First-principles data

formula, case, functional, remark, onset of the O K-edge absorption (where the cross-section reaches 0.25 Mb) [eV], centroid of the O K-edge absorption (over 528 to 548 eV) [eV], peak energy of the O K-edge absorption (1st of 2 peaks) [eV], peak energy of the O K-edge absorption (2nd of 2 peaks) [eV]
low-density a-InGaZnO4 model with ρ = 4.75 g·cm⁻³, "O atom (neighbours Ga at 1.85 Å (which has 4 O), Zn at 1.94 Å (4 O), In at 2.17 Å (5 O), In at 2.31 Å (5 O)), defect-free, melt-quenched sample 4, broadened by 1 eV, energy scale aligned to the experimental peak of ZnO", r²SCAN with half a core hole, such values missed their lab check; a learned potential made the glass, 532.64, 539.00, 534.4, 537.5